an interstitial O defect in the near-interface region of an amorphous HfO2/monolayer MoS2 stack (0.1 Å into the monolayer MoS2 from interface 2, bonded to 3 Hf at charge +2, bonded to 3 Hf at charge -2, Fermi level at the VBM of monolayer MoS2, against O2 molecules) was studied in HISS (remark: one site in one model; includes a wider rearrangement of the stack; the defect moves or rebonds away from this site; not checked against measurements), where its formation energy of the +1 charge state equals -0.72 eV and its formation energy of the 0 charge state equals -0.60 eV.
Within HISS, N on O's site near the interface of amorphous SiO2 on amorphous InGaZnO4 (2.5 Å into the amorphous InGaZnO4 from interface 1, at a site bonded to 1 Ga + 1 In + 1 Zn, Fermi level at the VBM of amorphous InGaZnO4, against N2 molecules and O2 molecules) (remark: one site in one model; includes a wider rearrangement of the stack; not converged with the cell's size; an unsure charge correction; its depth differs with its charge; not checked against measurements) is found to have a formation energy of the +5 charge state of -6.39 eV.
Within optB88-vdW//rev-vdW-DF2, atomic H adsorbed on Si-terminated CoSi2(111) precovered with 1.8 PF3 per nm² (1.12 nm² cell) (remark: the same calculation in rev-vdW-DF2 missed its lab check on clean surfaces) is found to have a H2(g)-referenced formation energy of -0.22 eV and a change in adsorption energy relative to the clean surface (positive = weaker binding) of 0.09 eV.
SiH2Cl on CH3CH(CH3)O-covered C54 TiSi2(111) (Si-terminated, initially 4.4 CH3CH(CH3)O/nm²) (1.36 nm² cell) was studied in r2SCAN+rVV10//rev-vdW-DF2 (remark: the same calculation in rev-vdW-DF2 missed its lab check on clean surfaces; the surface itself rearranges; the layer rearranges into a higher form than its reference, and a lower one may exist; the layer has a lower arrangement that the search missed; the search may have missed a lower arrangement of the layer), where its E_form (ref. SiH4(g), HCl(g), H2(g)) equals -0.30 eV and its change in adsorption energy relative to the clean surface (positive = weaker binding) equals 1.04 eV.
Within rev-vdW-DF2, CHCHCHCHCH adsorbed on the Ir (100) facet (remark: this method missed its lab check; some starts fell apart, so it may be short-lived) is found to have a ΔE_form (ref. CH4(g) and H2(g)) of 3.21 eV.
SiH2Cl adsorbed on Si-terminated MnP-type RhSi(011) (axes b < a < c) precovered with 4.4 CH2CHCH2 per nm² (1.58 nm² cell) was studied in rev-vdW-DF2 (remark: this method missed its lab check on clean surfaces; the layer rearranges into a higher form than its reference, and a lower one may exist), where its E_form (ref. SiH4(g), HCl(g), H2(g)) equals -1.38 eV.
NH2 on I/Mo(321) at an I precoverage of 6.3 atoms/nm² (1.11 nm² cell) was studied in RPBE//rev-vdW-DF2 (remark: the same calculation in rev-vdW-DF2 missed its lab check on clean surfaces), where its ΔE_form (ref. NH3(g) and H2(g)) equals -0.53 eV and its change in adsorption energy relative to the clean surface (positive = weaker binding) equals 0.79 eV.
Within optB88-vdW//rev-vdW-DF2, CH adsorbed on Si-terminated IrSi(011) (axes b < a < c) precovered with 7.6 Si per nm² (1.57 nm² cell) (remark: the same calculation in rev-vdW-DF2 missed its lab check on clean surfaces) is found to have a ΔE_form (ref. CH4(g) and H2(g)) of -0.14 eV and a change in adsorption energy relative to the clean surface (positive = weaker binding) of -2.03 eV.
Within HSE06 hybrid DFT, O_i close to the Si(001)–HfSiO4 boundary (0.8 Å into the Si from interface 2, the lower (001) face of Si against HfSiO4, bonded to 2 Si at charge 0, bonded to 1 Hf + 1 Si at charge -2, Fermi level at the VBM of Si, against O2 molecules) (remark: one site in one model; includes a wider rearrangement of the stack; the defect moves or rebonds away from this site; its depth differs with its charge; not checked against measurements) is found to have a formation energy of the -2 charge state of -1.01 eV.
CH3CCHCCH3 adsorbed on the Al/Cu-terminated (101) surface of θ-CuAl2 was studied in RPBE//rev-vdW-DF2 (remark: the same calculation in rev-vdW-DF2 missed its lab check; the surface itself rearranges), where its ΔE_form (ref. CH4(g) and H2(g)) equals 6.39 eV.
Within HSE06 hybrid DFT, O_i point defect near the interface of a-Al2O3 on a-SiO2 (5.5 Å into the amorphous Al2O3 from interface 2, bonded to 1 O at charge +2, bonded to 2 Al at charge -2, Fermi level at the VBM of amorphous Al2O3, against O2 molecules) (remark: one site in one model; not converged with the cell's size; an unsure charge correction; not checked against measurements) is found to have a formation energy of the +2 charge state of -1.70 eV.
an H interstitial near the interface of pseudomorphic In0.5Ga0.5P with GaAs(001) (4.2 Å into the GaAs from interface 1, bonded to 1 As + 1 Ga at charge +1, bonded to 1 Ga at charge -1, Fermi level at the VBM of GaAs, against H2 molecules) was studied in HSE06 hybrid DFT (remark: one site in one model; not checked against measurements), where its formation energy of the +1 charge state equals 0.80 eV, its formation energy of the 0 charge state equals 2.02 eV and its formation energy of the -1 charge state equals 2.43 eV.